First-principles data

Formula	Functional	Remark	Bond dissociation energy at 0 K [eV]
gas-phase dissociation SiMe2(nBu) → SiMe2 + nBu	PBE0-D3(BJ)//ωB97X-D3(BJ)	not checked against measurements	2.66
the gas-phase dissociation Rh(O)H2 → Rh(O)H + H	r2SCAN-D4//ωB97X-D3(BJ)	not checked against measurements	2.58